According to harmonic transition-state theory on RPBE//rev-vdW-DF2, the bond-breaking step SiH₄* → SiH₃* + hydrogen adatom on molybdenum (110) with a preadsorbed N(CH₃)₂ density of 4.5 nm⁻² (periodic surface cell of 1.12 square nanometres) (remark: the layer rearranges into a higher form than its reference, and a lower one may exist; an adsorbed state may be short-lived; it may split as it lands) has a lg(k_fwd/s⁻¹) at 200 °C of 12.2, a lg(k_fwd/s⁻¹) at 300 °C of 12.4 and a lg(k_fwd/s⁻¹) at 400 °C of 12.6.

At the harmonic transition-state theory on rev-vdW-DF2 level, Mo(NH)Cl* + H* → Mo(NH)* + HCl* on the Mo/N-terminated β-Mo₂N(001) surface (remark: this method missed its lab check on barriers; the program warned about an electronic state; probably too high; only an estimate, as no saddle converged) shows a 200 °C forward rate constant per site at unit coverages, log10(k/s⁻¹) of -18.4, a 300 °C forward rate constant per site at unit coverages, log10(k/s⁻¹) of -12.6, a 400 °C forward rate constant per site at unit coverages, log10(k/s⁻¹) of -8.6 and a log10 of the reverse rate coefficient in s⁻¹ per surface site at 300 °C, for unit coverages of the reacting species of 11.1.